{"compound": "gaseous RhOF2⁻", "system": "triplet, anion of: difluorooxorhodium", "method": "PBE0-D3(BJ)//ωB97X-D3(BJ)", "remark": "the singlet is spin-contaminated, so the true gap is probably about twice this", "Eel(S = 0) − Eel(S = 1) [eV]": 0.26}
{"compound": "orthorhombic antipolar ZrO2 (space group No. 61, Pbca) containing yttrium on 6.25% and tantalum on 6.25% of its cation sites", "system": "clamped to the polar phase's (001) plane at +2% biaxial strain, in its own lowest orientation, one quasi-random Zr28Y2Ta2O64 cell", "method": "r2SCAN", "remark": "not checked against measurements", "total energy difference with respect to the Pca2_1 ferroelectric film [meV per formula unit]": -10.4}
{"compound": "a free-standing (111) film of 5 cation layers cut from polar orthorhombic (Pca21) HfO2", "system": "polar axis c, with 1 × (Cl⁻ added on the positive face and H⁺ added on the negative face) per 45 Å² cell", "method": "one-shot HSE06 on r²SCAN+rVV10 orbitals and geometries", "remark": "not checked against measurements; sensitive to the arrangement of H; the k-mesh can miss a band edge", "electron affinity from the bulk CBM at the positive polar surface [eV]": 2.46, "electron affinity χ of the negatively poled surface, referenced to the bulk conduction band minimum [eV]": 1.05}
{"compound": "reaction RuCp2(g) + 1/2 [Al(N(CH3)2)3]2(g) → RuAl(s) + 2 CpH(g) + 3 CH3NCH2(g) + 1/2 H2(g)", "method": "rev-vdW-DF2", "remark": "this method missed its lab check, putting depositions too far uphill", "reaction energy (electronic) [eV]": 4.07, "thermodynamic driving force as ΔG of reaction at 200 °C, each gas at 1 bar [eV]": 0.34, "thermodynamic driving force as ΔG of reaction at 300 °C, each gas at 1 bar [eV]": -0.34, "thermodynamic driving force as ΔG of reaction at 400 °C, each gas at 1 bar [eV]": -1.02}